r2SCAN on HSE06 geometries predicts that palladium replacing silicon (Pd_Si) in 4H-SiC (4H polytype, charge -2, spin 1, on the hexagonal site of Si, about C3v symmetry, nucleus: C with 3 Si at 1.81 to 1.83 Å and 1 Pd at 2.09 Å, 2.09 Å from the atom with the most spin, mean of 3 alike) (remark: the ground state is unsure; in a test radical the isotropic part was over 25% off the all-electron value) has a ¹³C isotropic hyperfine parameter a_iso of 23.2 MHz and a dipolar part of the ¹³C hyperfine interaction, (A∥ − A_iso)/2 of 10.7 MHz.
HSE06 hybrid DFT predicts that substitutional ruthenium (Ru_C) in C (Fd-3m, #227) (charge -1, spin 1/2, about C3v symmetry, nucleus: C with 4 C at 1.52 to 1.55 Å, 3.8 Å from the atom with the most spin, mean of 3 alike) has a ¹³C isotropic hyperfine parameter a_iso of 43.2 MHz, a dipolar part of the ¹³C hyperfine interaction, (A∥ − A_iso)/2 of 2.19 MHz, a spin density integrated over the atom's Voronoi cell of 0.024 electrons, a Ns↑ − Ns↓ in the atom's PAW sphere of 0.006 electrons and an atomic p spin population ρp (PAW sphere) of 0.011 electrons.